Simulation summary

According to r2SCAN+SOC, Ag2CrO2 in P-3m1 has a density of electronic states g(E) within roughly 0.2 eV on either side of the Fermi level of 0.351 states/eV per atom, a maximum site-projected spin moment of 2.731 μB and a maximum absolute local orbital moment of 0.028 μB.
At the r2SCAN+SOC level, orthorhombic AuAg (110) in No. 51 (t_film = 12.2 Å) shows a density of electronic states g(E) within roughly 0.2 eV on either side of the Fermi level of 0.279 states/eV per atom.
At the r²SCAN level, a 2D sheet of rhombohedral Zr3NbS8 in No. 166 (1-layer-thick film) shows a density of electronic states g(E) within roughly 0.2 eV on either side of the Fermi level of 0.429 states/eV per atom.
According to LDA, the (110) surface of Y4AgAl3 in P4/mmm (12.6 Å film) has a density of electronic states g(E) within roughly 0.2 eV on either side of the Fermi level of 0.741 states/eV per atom.